First-principles data

Al<sub>2</sub>As<sub>2</sub>Ga<sub>2</sub>GeSe (C2)
functional: PBEsol
average electron effective mass: 0.07 m_0

Al<sub>3</sub>IrPtRh (P4mm)
functional: PBEsol
stiffness matrix element C33: 253.4 GPa
stiffness matrix element C44: 106.8 GPa
ν<sub>VRH</sub>: 0.322
polycrystalline longitudinal elastic wave velocity v<sub>l</sub>: 5.398 km/s
speed of sound (shear waves, polycrystal): 2.767 km/s
Θ<sub>D</sub> (elastic): 386.0 K

ordered Sr<sub>0.5</sub>Ca<sub>0.5</sub>IrSi (P4mm)
functional: HSE12s+SOC
calculated band gap E<sub>g</sub>: 0.00 eV

Al4RhNi (I422)
functional: HSE06
remark: without LO-TO splitting
highest Γ-point phonon frequency: 379 cm^-1

ordered Sr<sub>0.5</sub>Ca<sub>0.5</sub>RuSi<sub>0.75</sub>Ge<sub>0.25</sub> (I4mm)
functional: PBEsol
polycrystalline longitudinal elastic wave velocity v<sub>l</sub>: 4.512 km/s
speed of sound (shear waves, polycrystal): 2.719 km/s
Θ<sub>D</sub> (elastic): 324.4 K

FeTa<sub>5</sub> (P4/mmm), ε<sub>biax</sub> = +2.4% in the (100) plane
functional: PET-OMat-S (machine-learned potential)
volume: 17.3 A^3/atom

Au<sub>2</sub>CuPt<sub>3</sub> (P-3m1)
functional: PBEsol
volume: 15.1 A^3/atom

BaCuGaSn<sub>2</sub> (I4mm), lattice parameters set to BaPtGaSn<sub>2</sub> values
functional: PBEsol
basal-plane ρ<sub>e</sub>-ph at 300 K: 13.14 μΩ·cm
phonon-limited resistivity along the c axis at 300 K: 30.55 μΩ·cm
electron-phonon coupling constant λ: 0.362
electronic MFP λ<sub>e</sub> (T = 300 K): 10.48 nm